α-Al2O3 in R-3c, Cu on Al's site, charge -1, spin 1/2, about C1 symmetry, nucleus: Al with 6 O at 1.84 to 2.00 Å, 2.77 Å from the atom with the most spin
functional: HSE06
remark: the isotropic part lacks core polarization
smallest-magnitude principal component of A(²⁷Al): -1.13 MHz
principal ²⁷Al hyperfine coupling of second-largest magnitude: -3.45 MHz
largest-magnitude principal value of the ²⁷Al hyperfine tensor: -3.67 MHz